First-principles data

thallium difluorophosphate (TlPO2F2) (Cmcm); r2SCAN+rVV10; field gradient Vzz (Tl): 12.4 ×10²¹ V/m²; field gradient's asymmetry (Tl): 0.58; field gradient Vzz (P): -10.3 ×10²¹ V/m²; field gradient's asymmetry (P): 0.45; field gradient Vzz (O): 7.39 ×10²¹ V/m²; field gradient's asymmetry (O): 0.19
CaAc2B10O19 (C2); DFT-r2SCAN; field gradient Vzz (Ca): -2.65 ×10²¹ V/m²; field gradient's asymmetry (Ca): 0.66; quadrupole coupling size (Ca): 2.61 MHz; highest NQR line (Ca): 0.534 MHz; field gradient Vzz (Ac): -20.4 ×10²¹ V/m²; field gradient's asymmetry (Ac): 0.49